| Formula | Symmetry | System | Method | Remark | Result |
|---|---|---|---|---|---|
| HfTaV4 | R-3m, rhombohedral | -4.5% biaxial strain in the (11-20) plane | AM05 | doubtful | density of states within about 0.4 eV of the Fermi level 1.313 states/eV per atom |
| HfW2TiO8 | Cmm2 | +0.75% biaxial strain in the (001) plane | revPBE | - | density of states within about 0.4 eV of the Fermi level 0.438 states/eV per atom; energy relative to the unstrained cell 1.154 meV/atom; mean in-plane stress, positive in tension 2.389 GPa |
| TaSi5Ge6 | P-4m2 | - | GGA-PBEsol | - | density of states within about 0.4 eV of the Fermi level 0.324 states/eV per atom |
| ZrN | P63/mmc | started as NiAs type | GGA-PBE | - | density of states within about 0.4 eV of the Fermi level 0.367 states/eV per atom |
| Co9S8 | Fm-3m, cubic | - | WC | - | density of states within about 0.4 eV of the Fermi level 0.417 states/eV per atom |
| PdNi7Ge4Si4 | Pm, monoclinic | +1.5% biaxial strain in the (001) plane | rVV10 | - | density of states within about 0.4 eV of the Fermi level 0.339 states/eV per atom |
| Ti3O | P312 | +2% biaxial strain in the (0001) plane, other dimensions held | GFN1-xTB (tight binding) | - | density of states within about 0.4 eV of the Fermi level 2.779 states/eV per atom |
| Sb8Se3Te | P3m1, trigonal | on the lattice of Bi8Se3Te | PBE+D3(BJ) | doubtful | density of states within about 0.4 eV of the Fermi level 0.468 states/eV per atom |
| KCo2In9 | P6/mmm, hexagonal | - | GGA-PBEsol | - | density of states within about 0.4 eV of the Fermi level 0.319 states/eV per atom |
| IrPtCo2Cu2 | P3m1, trigonal | +0.5% uniaxial strain along [0001] | DFT-LDA | - | density of states within about 0.4 eV of the Fermi level 1.047 states/eV per atom; spin polarisation near the Fermi level -42.15 %; largest spin moment on one atom 1.684 μB |
| W3MoGe3Si5 | P4mm, tetragonal | +2.4% biaxial strain in the (001) plane | GGA-PBE | - | density of states within about 0.4 eV of the Fermi level 0.156 states/eV per atom |
| NbWS4 | P-3m1, trigonal | -2.25% biaxial strain in the (0001) plane, other dimensions held | GFN1-xTB (tight binding) | - | density of states within about 0.4 eV of the Fermi level 0.503 states/eV per atom |
| Ta3WC4 | C2/m, monoclinic | C2/m order with 46% unlike pairs | DFT-LDA | - | density of states within about 0.4 eV of the Fermi level 0.293 states/eV per atom; energy relative to the C2/m order with 42% unlike pairs -0.508 meV/atom |
| Zr10CrSb5 | I422 | - | GGA-PBE | - | density of states within about 0.4 eV of the Fermi level 0.835 states/eV per atom |
| BaScIr6Si4 | P6/mmm, hexagonal | at 12 GPa | RPBE | doubtful | density of states within about 0.4 eV of the Fermi level 0.321 states/eV per atom |
| WMoO5 | Amm2, orthorhombic | - | GGA-PBE | - | density of states within about 0.4 eV of the Fermi level 0.326 states/eV per atom |
| Nb7Co6 μ phase | - | +1% uniaxial strain along [0001], other dimensions held | GGA-PBE | - | density of states within about 0.4 eV of the Fermi level 1.083 states/eV per atom |
| Zr3V2S2Se8 | P3m1, trigonal | - | GGA-PBE | - | density of states within about 0.4 eV of the Fermi level 0.425 states/eV per atom; spin polarisation near the Fermi level 59.60 %; largest spin moment on one atom 1.574 μB |
| Si8C5Ge3 | Cm, monoclinic | +2.4% uniaxial strain along [001], other dimensions held | r²SCAN | - | density of states within about 0.4 eV of the Fermi level 0.102 states/eV per atom; uniaxial stress, positive in tension 6.327 GPa |
| Sb3O7F | Cmmm, orthorhombic | - | PW91 | doubtful | density of states within about 0.4 eV of the Fermi level 0.133 states/eV per atom |
| PtNi2GeSi2 | Pmm2, orthorhombic | at 4 GPa | GGA-PBEsol | - | density of states within about 0.4 eV of the Fermi level 0.267 states/eV per atom |
| TaNbC | P3m1, trigonal | - | GGA-PBEsol | - | density of states within about 0.4 eV of the Fermi level 0.385 states/eV per atom |
| Li2CuMn3O8 | R-3m, rhombohedral | - | RPBE | doubtful | density of states within about 0.4 eV of the Fermi level 0.267 states/eV per atom; spin polarisation near the Fermi level 29.97 % |
| Nb2TiVO8 | Pmmm, orthorhombic | +3% biaxial strain in the (001) plane | GGA-PBEsol | - | density of states within about 0.4 eV of the Fermi level 0.535 states/eV per atom; spin polarisation near the Fermi level 49.74 %; largest spin moment on one atom 1.526 μB; energy relative to the unstrained cell 28.94 meV/atom; mean in-plane stress, positive in tension 13.52 GPa |
| Si5GeP8 | Pm, monoclinic | +3% biaxial strain in the (010) plane | PBE+D3 | - | density of states within about 0.4 eV of the Fermi level 0.173 states/eV per atom |
| TiNbO4 | P-421m, tetragonal | - | r²SCAN | doubtful | density of states within about 0.4 eV of the Fermi level 0.404 states/eV per atom; spin polarisation near the Fermi level 70.68 % |
| Ni2GeSi | P21/m, monoclinic | -1% biaxial strain in the (001) plane | GGA-PBE | - | density of states within about 0.4 eV of the Fermi level 0.292 states/eV per atom |
| Ta3Ir2Co6Al | Cm | at 6 GPa | vdW-DF-C09 | - | density of states within about 0.4 eV of the Fermi level 1.092 states/eV per atom |
| Hf2SSeTe2 | P3m1, trigonal | P3m1 order with 10% unlike pairs | PBE+D3(BJ) | - | density of states within about 0.4 eV of the Fermi level 0.227 states/eV per atom; energy relative to the P3m1 order with 20% unlike pairs -0.206 meV/atom |
| Fe13Sn3 | Pm-3m | - | GGA-PBE | - | density of states within about 0.4 eV of the Fermi level 0.870 states/eV per atom; spin polarisation near the Fermi level -23.95 %; largest spin moment on one atom 2.626 μB |
| ZnCdNi4O8 | F-43m, cubic | spins ferromagnetic | PW91+U | - | density of states within about 0.4 eV of the Fermi level 0.457 states/eV per atom; spin polarisation near the Fermi level 99.58 %; largest spin moment on one atom 1.408 μB |
| Mo3ReS5Se3 | Pm, monoclinic | - | GGA-PBE | - | density of states within about 0.4 eV of the Fermi level 0.252 states/eV per atom |